DFT results

compound, system, method, remark, "E_seg at the most stable site, relative to a bulk RuAl interstitial site (negative = bound) [eV]"
N_i at the Σ5 (310)[001] STGB of CsCl-type RuAl, one segregated atom for every 0.84 nm² of boundary, RPBE, not checked against measurements, -0.72